K3PbTi2(CN2)6 (R3); DFT-r2SCAN (remark: the magnetic order is undecided); maximum local moment m_max: 0.39 μ_B; J_s: 0.03 T; spin polarization ratio at the Fermi energy (absolute value): 100 %; ferromagnetic stabilization energy relative to the lowest competing magnetic order: 9 meV per magnetic atom
NiTi2NbN5 (#8); DFT-HSE06; calculated band gap: 1.7 eV